DFT results

Sc2Ru12P7 (space group #174); r²SCAN; plasma frequency along the a axis 1.4 eV; plasma frequency ω_p along c 2.9 eV